* trigonal Ti10Ge6C in P-31m, trigonal: r2SCAN interband ε_2 at 0.5 eV 61, interband ε_2 at 0.75 eV 33, interband ε_2 at 1 eV 22, interband ε_2 at 1.25 eV 21, interband ε_2 at 1.5 eV 24, interband ε_2 at 2 eV 18
* orthorhombic Hf2Rh2Al in Immm, orthorhombic: r2SCAN interband ε_2 at 0.5 eV 57, interband ε_2 at 0.75 eV 45, interband ε_2 at 1 eV 30, interband ε_2 at 1.25 eV 21, interband ε_2 at 1.5 eV 19, interband ε_2 at 2 eV 15
* tetragonal LaNiIrGe2 in P4/nmm, tetragonal: r2SCAN interband ε_2 at 3 eV 11, interband ε_2 at 5 eV 9.8
* orthorhombic Li2Pr2Ge3 in Cmcm, orthorhombic: r2SCAN interband ε_2 at 0.5 eV 36, interband ε_2 at 0.75 eV 25, interband ε_2 at 1 eV 18, interband ε_2 at 1.25 eV 15, interband ε_2 at 1.5 eV 15, interband ε_2 at 2 eV 20
* Th2SbN2 in I4/mmm: r2SCAN interband ε_2 at 0.5 eV 3.4, interband ε_2 at 0.75 eV 1.1, interband ε_2 at 1 eV 0.79, interband ε_2 at 1.25 eV 0.58, interband ε_2 at 1.5 eV 0.95, interband ε_2 at 2 eV 1.1
* tetragonal Sr2Pd4BiSb3 in P-4m2, tetragonal: r2SCAN interband ε_2 at 3 eV 7.0, interband ε_2 at 5 eV 7.4
* monoclinic Ca3Rh3Ge8 in C2/m, monoclinic: r2SCAN interband ε_2 at 0.5 eV 68, interband ε_2 at 0.75 eV 52, interband ε_2 at 1 eV 41, interband ε_2 at 1.25 eV 31, interband ε_2 at 1.5 eV 28, interband ε_2 at 2 eV 22
* orthorhombic La6Au5Ge in Immm, orthorhombic: r2SCAN interband ε_2 at 0.5 eV 94, interband ε_2 at 0.75 eV 54, interband ε_2 at 1 eV 33, interband ε_2 at 1.25 eV 27, interband ε_2 at 1.5 eV 23, interband ε_2 at 2 eV 13
* monoclinic HfTeS in C2/m, monoclinic: r2SCAN+rVV10 interband ε_2 at 0.5 eV 7.4, interband ε_2 at 0.75 eV 5.6, interband ε_2 at 1 eV 2.9, interband ε_2 at 1.25 eV 3.6, interband ε_2 at 1.5 eV 4.6, interband ε_2 at 2 eV 9.8
* cubic ScCoPdIn in F-43m, cubic: r2SCAN interband ε_2 at 3 eV 9.3, interband ε_2 at 5 eV 8.2
* rhombohedral ZrAgB in R3m, rhombohedral: r2SCAN interband ε_2 at 0.5 eV 72, interband ε_2 at 0.75 eV 53, interband ε_2 at 1 eV 68, interband ε_2 at 1.25 eV 41, interband ε_2 at 1.5 eV 34, interband ε_2 at 2 eV 17
* tetragonal Pd4Au3In in I4/mmm, tetragonal: r2SCAN interband ε_2 at 3 eV 9.5, interband ε_2 at 5 eV 5.1
* orthorhombic Ca2In6Ga in Cmmm, orthorhombic: r2SCAN interband ε_2 at 0.5 eV 86, interband ε_2 at 0.75 eV 65, interband ε_2 at 1 eV 49, interband ε_2 at 1.25 eV 46, interband ε_2 at 1.5 eV 39, interband ε_2 at 2 eV 22
* In3Ga2Sn3 in P-1: r2SCAN interband ε_2 at 3 eV 9.9, interband ε_2 at 5 eV 2.0
* orthorhombic PtCu6Au5 in Immm, orthorhombic: r2SCAN interband ε_2 at 0.5 eV 36, interband ε_2 at 0.75 eV 41, interband ε_2 at 1 eV 33, interband ε_2 at 1.25 eV 21, interband ε_2 at 1.5 eV 14, interband ε_2 at 2 eV 12
* Hf3CoAl3Ge2 in P-62m: r2SCAN interband ε_2 at 3 eV 19, interband ε_2 at 5 eV 13
* tetragonal YPd2Al9 in I41/amd, tetragonal: r2SCAN interband ε_2 at 0.5 eV 144, interband ε_2 at 0.75 eV 102, interband ε_2 at 1 eV 65, interband ε_2 at 1.25 eV 48, interband ε_2 at 1.5 eV 38, interband ε_2 at 2 eV 27
* Ca6LaTe8 in Fm-3m: r2SCAN+rVV10 interband ε_2 at 3 eV 5.0, interband ε_2 at 5 eV 8.3
* tetragonal AgAu6Ga in P4/mmm, tetragonal: r2SCAN interband ε_2 at 3 eV 9.4, interband ε_2 at 5 eV 5.1
* monoclinic Ca4Ir8P7 in P21/m, monoclinic: r2SCAN interband ε_2 at 0.5 eV 52, interband ε_2 at 0.75 eV 28, interband ε_2 at 1 eV 23, interband ε_2 at 1.25 eV 18, interband ε_2 at 1.5 eV 16, interband ε_2 at 2 eV 15
* orthorhombic TiNiRhPd in Pmmm, orthorhombic: r2SCAN interband ε_2 at 3 eV 24, interband ε_2 at 5 eV 6.4
* rhombohedral Mg2Al17 in R-3m, rhombohedral: r2SCAN interband ε_2 at 3 eV 7.5, interband ε_2 at 5 eV 1.6
* tetragonal Y2RuAg in P4/mmm, tetragonal: r2SCAN interband ε_2 at 3 eV 9.2, interband ε_2 at 5 eV 7.7
* hexagonal HfTaNi6 in P-6m2, hexagonal: r2SCAN interband ε_2 at 3 eV 20, interband ε_2 at 5 eV 11